Computed values

We ran DFT-r2SCAN on monoclinic Si15C17 (Pm) and found that its bulk modulus K is 233 GPa. We ran DFT-PBEsol on trigonal Ti6CsO6N3 (P-31m) and found that its bulk modulus K is 87 GPa. We ran DFT-r2SCAN on cubic Si3As2H6 (I-43m) and found that its bulk modulus K is 3 GPa. When tetragonal Cu4Rh2Cs2As5 (I4/mmm) is calculated with DFT-r2SCAN, the bulk modulus K is 48 GPa. We ran DFT-r2SCAN on monoclinic Ti4Sc5N7 (Cm) and found that its bulk modulus K is 197 GPa. When KGaSe2 (I4/mcm) is calculated with r2SCAN+rVV10, the bulk modulus K is 30 GPa. When cubic Hg3Ge17 (Fd-3m) is calculated with r2SCAN+rVV10, the bulk modulus K is 67 GPa. When hexagonal LaSi2 (P6/mmm) is calculated with DFT-r2SCAN, the bulk modulus K is 82 GPa. We ran DFT-r2SCAN on rhombohedral CoFe3Zr2 (R-3m) and found that its bulk modulus K is 140 GPa. We ran DFT-PBEsol on monoclinic MoZr3Sc2N6 (C2/m) and found that its bulk modulus K is 262 GPa. When tetragonal Al2Mn2Ge (P4/nmm) is calculated with DFT-r2SCAN, the bulk modulus K is 92 GPa. When orthorhombic Rh2Pd2CsO8 (Cmcm) is calculated with DFT-r2SCAN, the bulk modulus K is 49 GPa. When monoclinic W4B3 (C2/m) is calculated with DFT-r2SCAN, the bulk modulus K is 331 GPa. We ran DFT-r2SCAN on triclinic WLiO2 (P-1) and found that its bulk modulus K is 170 GPa. We ran r2SCAN+rVV10 on trigonal CdThAs2 (P3m1) and found that its bulk modulus K is 68 GPa. When monoclinic W2O5 (P2/m) is calculated with r2SCAN+U, the bulk modulus K is 213 GPa. When cubic HfCeO4 (Fd-3m) is calculated with DFT-r2SCAN, the bulk modulus K is 227 GPa. We ran r2SCAN+rVV10 on SiAsSe (Pnna) and found that its bulk modulus K is 30 GPa. When trigonal Be7H12F2 (P32) is calculated with DFT-r2SCAN, the bulk modulus K is 28 GPa. We ran DFT-r2SCAN on monoclinic Mn4SiP3 (Pm) and found that its bulk modulus K is 110 GPa. When monoclinic AgCa2Si2 (C2/m) is calculated with DFT-r2SCAN, the bulk modulus K is 59 GPa. We ran DFT-r2SCAN on trigonal In2Ni3Mg (P-3m1) and found that its bulk modulus K is 125 GPa. We ran DFT-r2SCAN on cubic Bi8Rh7Zr8 (F-43m) and found that its bulk modulus K is 123 GPa. When rhombohedral K3H(CO3) (R-3c) is calculated with r2SCAN+rVV10, the bulk modulus K is 24 GPa.